| Compound | Case | Theory | Atoms-in-molecules (AIM) Bader charge of Ni [e] | Combined Bader charge of the ligands [e] | Outward displacement of the Ni atom [angstrom] | d_min(Ni–surface) [angstrom] | Residual coordination number of the Ni atom to the surface |
|---|---|---|---|---|---|---|---|
| pristine NiO(100) surface | top Ni atom (originally bonded to 5 O) carrying 1 CH3COO (the surface has 1 H on its O atoms), 1.38 nm² cell | r2SCAN+rVV10 | 1.30 | -0.72 | 0.16 | 2.11 | 5 |